DFT results

Formula  Space group  Functional  Result
Hf5Zr2N2  C2/m  the Boltzmann equation for a metal (on r²SCAN's electron-phonon coupling, with PBEsol's spin-orbit correction)  r2SCAN electron mean free path at 300 K, including any spin-orbit correction 1.5 nm; ρph(300 K) 153.18 μΩ·cm; 300 K resistivity of 8-nm-wide square nanowires from r2SCAN, corrected for spin-orbit interaction where applicable 145.8 μΩ·cm; τ_Drude (300 K, r2SCAN, SOC-corrected where applicable) 5.7 fs; r2SCAN electrical resistivity anisotropy ratio (max/min, including any SOC correction) 1.55; minimum over directions of the phonon-limited resistivity ρ at 300 K (r2SCAN, with SOC correction if any) 126.86 μΩ·cm
α-MoSi2  I4/mmm  linear response in r²SCAN  electron-phonon coupling constant 0.09
magnesium germanium diarsenide (MgGeAs2)  No. 122  HSE  κL along a at 300 K (HSE06, BTE) 15.05 W m-1 K-1; lattice contribution to the thermal conductivity along b at 300 K (Boltzmann transport, HSE06 hybrid functional) 15.05 W m-1 K-1; lattice thermal conductivity along the c axis at 300 K (BTE, HSE06) 17.13 W m-1 K-1; MFP below which phonons contribute 50% of κ_lat at 300 K (HSE06, BTE) 177.8 nm; isotropic average of κl at 300 K in the absence of isotopic disorder (HSE06 Boltzmann transport calculation) 16.11 W m-1 K-1; 4ph share of the total scattering rate of heat-carrying phonons at 300 K (HSE06 phonon BTE) 9.8 %
CsBaBi2  No. 123  r²SCAN  formation energy per atom -0.79 eV per atom
Al8SbAs7  No. 216  strained cells' stresses (r²SCAN)  AMSET input longitudinal modulus 129 GPa
HfTiN  No. 156  GGA-PBEsol  density ρ 9.70 g/cm3; energy relative to the most stable decomposition products 85 meV per atom; density of states at the Fermi level 1.18 per eV per atom
AgCu2TaS4  No. 111  r²SCAN  volume 22.9 Å3/atom
La5Th3Sb8  R-3m  r²SCAN  plasma energy ħω_p (r2SCAN) 3.50 eV; ρ(300 K) for 8 nm × 8 nm wire from r2SCAN 58.3 μΩ·cm; electrical resistivity due to phonon scattering at 77 K, calculated with Ziman's formula and the r2SCAN functional 4.39 μΩ·cm; Drude mean free time of electrons at 300 K from the r2SCAN functional 17.4 fs; phonon-limited temperature coefficient of resistivity α (r2SCAN, 300 K) 0.348 % per K; resistivity anisotropy ρ_max/ρ_min 1.02